First-principles data

* monoclinic β polymorph of Ga2O3 (C2/m) with Ga-site Se doping (site fraction 4.17%, dopant density 1.6×10²¹/cm³), neutral dopants periodically arranged on C_s sites with 4-fold oxygen coordination, undoped lattice constants from r2SCAN, SOC omitted: HSE06 on r²SCAN geometries (remark: not checked against measurements; another form is close in energy, and other methods may prefer it; other states lie between the host-like edges) calculated change in the band gap on doping (between the host-like band edges) 0.259 eV, calculated gap between the doped cell's filled and empty bands (at the sampled k-points) 2.195 eV
* heavily As-doped ZnO (P6₃mc) at a doping level of 5.9×10²⁰ cm⁻³ (1.39% of Zn replaced), neutral dopants repeated periodically, r2SCAN lattice constants of the undoped host, site symmetry m (C_s), SOC neglected: LAK on r²SCAN geometries (remark: the same calculation in HSE06 missed its lab check; another form is close in energy, and other methods may prefer it) calculated change in the band gap on doping (between the host-like band edges) 0.138 eV
* 2H-MoTe2 (P63/mmc) with F on 1% of the Te sites (2.6×10²⁰ cm⁻³), bulk layered crystal, periodic array of neutral dopants, at the undoped r2SCAN+rVV10 lattice, site symmetry m, no spin-orbit coupling: TASK on r²SCAN+rVV10 geometries (remark: not checked against measurements; another form is close in energy, and other methods may prefer it; other states lie between the host-like edges) calculated change in the band gap on doping (between the host-like band edges) 0.002 eV
* 3C-SiC (space group F-43m) doped with 1.5×10²¹ cm⁻³ O occupying 3.12% of the Si sites, periodic dopants (q = 0, site sym. mm2), undoped r2SCAN cell, w/o SOC: LAK on r²SCAN geometries (remark: not checked against measurements; other states lie between the host-like edges) calculated change in the band gap on doping (between the host-like band edges) 0.177 eV
* Ge:Be (Fd-3m, 3.12 at.% substitutional, N_Be = 1.4×10²¹ cm⁻³), non-SOC calculation, ordered array of neutral impurities, host at its undoped r2SCAN lattice constants, conduction band edge defined at L: r2SCAN meta-GGA (remark: the same calculation in HSE06 missed its lab check; the band edge that is followed isn't the host's outermost in this method) calculated change in the band gap on doping (between the host-like band edges) -0.043 eV
* HfS2, P-3m1 phase, with 1.04% of S replaced by Cl (3.1 × 10^20 cm^-3), bulk layered host at its undoped r2SCAN+rVV10 lattice constants, regularly spaced neutral dopants, without spin-orbit effects: TASK on r²SCAN+rVV10 geometries (remark: the same calculation in HSE06 missed its lab check) calculated change in the band gap on doping (between the host-like band edges) -0.007 eV
* Si-doped cubic SrTiO3 (Pm-3m) with 6.25% of the Ti sites substituted (1.0×10²¹ cm⁻³), periodic charge-neutral doping, pristine r2SCAN lattice constants, SOC not included: r2SCAN meta-GGA (remark: the same calculation in HSE06 missed its lab check) calculated change in the band gap on doping (between the host-like band edges) -0.030 eV
* Si3Ge (P-4m2) with Te on 3.12% of the Ge sites (3.8×10²⁰ cm⁻³), ordered alloy, periodic array of neutral dopants, at the undoped r2SCAN lattice, no spin-orbit coupling: r2SCAN meta-GGA (remark: the same calculation in HSE06 missed its lab check) calculated change in the band gap on doping (between the host-like band edges) -0.203 eV
* hexagonal wurtzite-phase CdSe, space group P6₃mc (No. 186), with Br on 6.25% of the Se sites (1.1×10^21 cm^-3), periodic doping, neutral charge state, lattice vectors held at pristine r2SCAN+rVV10 values, SOC off: TASK on r²SCAN geometries (remark: the same calculation in HSE06 missed its lab check) calculated change in the band gap on doping (between the host-like band edges) -0.106 eV
* Zn2SnO4 (P4122), with 6.25% of Zn replaced by Ga (1.5 × 10^21 cm^-3), uncharged dopants in a regular array, each next to 6 oxygen atoms, r2SCAN lattice as before doping, point symmetry 2 at the dopant, SOC ignored: r2SCAN meta-GGA (remark: the same calculation in HSE06 missed its lab check; another form is close in energy, and other methods may prefer it) calculated change in the band gap on doping (between the host-like band edges) -0.043 eV
* BP (space group F-43m) doped with C to 2.7×10²¹ cm⁻³ (6.25% substitution of B), periodic charge-neutral doping, pristine r2SCAN lattice constants, SOC not included: TASK on r²SCAN geometries (remark: the same calculation in HSE06 missed its lab check) calculated change in the band gap on doping (between the host-like band edges) -0.099 eV
* Sb-substituted InP (F-43m, 3.12% Sb occupancy on the P site, 6.1×10²⁰ cm⁻³), periodic doping, neutral charge state, lattice vectors held at pristine r2SCAN+rVV10 values, SOC off: HSE06 on r²SCAN geometries (remark: this method missed its lab check) calculated change in the band gap on doping (between the host-like band edges) -0.038 eV